DFT results

According to one-shot HSE06 on r2SCAN+rVV10 orbitals and geometries, a free-standing (001) film of 10 cation layers cut from rutile (P42/mnm) TiO2 (2×2 cell, with 4 HF taken up on each face per 84 Å² cell) (remark: not checked against measurements; sensitive to the arrangement of H; the k-mesh can miss a band edge) has a mean ionization potential (IP) of the top and bottom surfaces of 8.37 eV.
According to one-shot HSE06 on r2SCAN+rVV10 orbitals and geometries, an isolated slab with 6 metal-atom layers built from bulk P21/c ZrO2 in the (001) orientation (1 Y (on Zr) + 1 H (interstitial) per 54 Å² 2×1 cell, clean faces, dopants at the film centre) (remark: not checked against measurements; the k-mesh can miss a band edge) has an ionisation energy on the higher-vacuum-level side of 8.88 eV, a depth of the valence band maximum below the lower of the two surface vacuum levels of 8.84 eV, an electron affinity χ on the side with the higher vacuum level of 3.39 eV, a depth of the conduction band minimum below the lower of the two surface vacuum levels of 3.35 eV and a theoretical band gap Eg (counting any surface states) of 5.49 eV.